Compound  Space group  Case  Functional  Remark  Result
TiCrSe2  P-3m1  -  DFT (PBE)  -  net magnetization 0.99 Bohr magnetons per atom
(010)-oriented Tl3AsSe2S surface  Cm  d_slab = 14.4 Å  MS2  -  theoretical lowest direct band-gap energy E_dir 1.225 eV
ZrMoN2  P3m1  Ti substituting for Zr, 1 in 9  DFT (PBEsol)  -  cell length a 2.968 angstrom; c 5.554 angstrom; ⟨d⟩ from the doped site to its 6 NNs 2.228 angstrom; ΔV/V (per-atom volumes) -1.143 %
TiSi3O8  Immm  oxygen-site arsenic (site 2 of 3), 1/24 substitution  DFT (PBEsol)  -  cell length a 5.474 angstrom; lattice parameter b 5.992 angstrom; c 7.423 angstrom; ⟨d⟩ from the doped site to its 3 NNs 2.331 angstrom; ΔV/V (per-atom volumes) 19.38 %
B2S2Te  I41md  sulfur-site antimony, 1/12 substitution  LAK  -  theoretical largest eigenvalue gap in the neighborhood of the Fermi level 1.015 eV; theoretical energy of the lowest unoccupied state relative to the highest occupied state 0.000 eV
(010)-oriented Li2Ga surface  Cmcm  d_slab = 18.7 Å  SCAN  doubtful: it includes the strain energy of another functional's geometry  surface formation energy 1.29 J/m²
CdSnGe2O7  C2  -  DFT (PBE)  -  volume 13.4 A^3/atom
InSb  -  (110) film, about 9 Å thick, with As for the outermost Sb  DFT (PBEsol)  -  mean nearest-neighbour (NN) spacing 2.699 angstrom; out-of-plane distance between the outermost atoms 7.071 angstrom; nearest-neighbour separation between a substitutional atom and the host film 2.647 angstrom
(100)-oriented V3B2 surface  P4/mbm  d_slab = 8.5 Å  r2SCAN meta-GGA  -  surface formation energy 4.15 J/m²
Cd2SSe  P4/mmm  (110) surface, 5.5 Å film  DFT (PBEsol)  -  mean nearest-neighbour (NN) spacing 2.654 angstrom; geometric slab thickness excluding atomic radii 3.249 angstrom; minimum distance between any two atoms 2.573 angstrom
(100)-oriented Tl2PbSnTe4 surface  C2/m  d_slab = 14.8 Å  DFT-LDA  -  average DOS within approximately ±0.2 eV of the Fermi level 0.365 states/eV per atom
GaAl2As3  P3m1  -  HSE06@PBE  -  theoretical largest eigenvalue gap in the neighborhood of the Fermi level 1.919 eV; theoretical energy of the lowest unoccupied state relative to the highest occupied state 1.919 eV
GeSiO4  I41md  (110) surface, 4.3 Å film  DFT (PBEsol)  -  surface formation energy 1.08 J/m²
Cd3SSeTe  P3m1  neutral cadmium vacancy (next to 3 S and 1 Te), 36-atom supercell  r2SCAN meta-GGA  doubtful: the moment doesn't fit the electron count, so bands are partly filled on this k-mesh  total magnetic moment per cell 0.667 Bohr magnetons; maximum site-projected spin moment 0.088 Bohr magnetons
Au3Cd2  C2/m  -  DFT (PBE)  -  average DOS within approximately ±0.2 eV of the Fermi level 0.267 states/eV per atom
ordered Cd0.2Zn0.8Se  Cm  selenium-site phosphorus (site 5 of 5), 1/15 substitution  r2SCAN meta-GGA  doubtful: the moment doesn't fit the electron count, so bands are partly filled on this k-mesh  total magnetic moment per cell 0.558 Bohr magnetons; maximum site-projected spin moment 0.123 Bohr magnetons
(110)-oriented PtSn4-type IrSn4 surface  -  d_slab = 8.4 Å  WC  doubtful: it includes the strain energy of another functional's geometry  surface formation energy 0.92 J/m²
(001)-oriented NbPS surface  Immm  d_slab = 12.0 Å  r2SCAN meta-GGA  doubtful: it includes the strain energy of another functional's geometry  surface formation energy 1.30 J/m²
NaAgGeS3  P21  -  MACE-MPA-0 (machine-learned potential)  -  elastic-constant Debye temperature T_D 196.2 K
GaBi  -  slab cut parallel to the (110) plane, approx. thickness 9 Å, As instead of the outermost Bi  HSEsol  -  CBM depth below vacuum 4.41 eV
B2 IrAl  Pm-3m  neutral nitrogen at an interstitial site, 32-atom supercell  DFT-LDA  -  largest atomic shift in the host crystal 0.354 angstrom
In2Ga4AsN5  Cm  -  PBE+D3  -  average DOS within approximately ±0.4 eV of the Fermi level 0.058 states/eV per atom
LaB2O4Cl  P-1  -  DFT (PBE)  -  theoretical E_gap 4.38 eV
TaS2  -  ultrathin sheet  r2SCAN meta-GGA  -  cell length a 3.388 angstrom; out-of-plane distance between the outermost atoms 3.023 angstrom